First-principles data

In2S2Te (Immm) by v2-sregTM => density of states within about 0.2 eV of the Fermi level 0.213 states/eV per atom
Mn3FePt2 (P4/mmm) by OFR2 => density of states within about 0.2 eV of the Fermi level 0.555 states/eV per atom, spin polarisation near the Fermi level 22.70 %, largest spin moment on one atom 3.769 μB